Simulation summary

- OH-terminated amorphous InGaZnO4 (6.9 OH nm⁻²), Zr atom (bonded to 3 N and 5 C, and to O of the surface) of intact adsorbed ZrCp(NMe2)3, coverage = 0.86/nm2: r2SCAN+rVV10 (remark: one small patch, and a learned potential made the glass; the surface is metastable, as it has a lower form; at best metastable, as a reacted form is lower) shortest bond length Zr-N 2.14 Å, longest bond length Zr-N 2.35 Å, shortest bond length Zr-C 2.55 Å, longest bond length Zr-C 2.62 Å, bond length Zr-O (to the surface) 2.12 Å, height above the adsorbate-free surface's top heavy atom 0.7 Å
- (101) face of alpha-cristobalite SiO2 carrying 4.9 hydroxyls per square nanometre as single silanols, Zr atom (in C12H34N4Zr; bonded to 4 N, and to O of the surface) of reacted Zr(NEtMe)4 (turned into C12H34N4Zr (with H2 from the slab, on O)), coverage = 0.61/nm2: r2SCAN+rVV10 (remark: other products may be lower) shortest bond length Zr-N 2.04 Å, longest bond length Zr-N 2.41 Å, bond length Zr-O (to the surface) 1.99 Å, height above the adsorbate-free surface's top heavy atom 1.8 Å
- pristine MgO(100), Zr atom (bonded to 4 N, and to O of the surface) of intact adsorbed Zr(NEtMe)4, coverage = 0.71/nm2: r2SCAN+rVV10 shortest bond length Zr-N 2.12 Å, longest bond length Zr-N 2.18 Å, bond length Zr-O (to the surface) 2.28 Å, height above the adsorbate-free surface's top heavy atom 2.6 Å